With RPBE+D3, we obtain for GaBP2 [P-4m2] an average electron effective mass of 0.26 mₑ.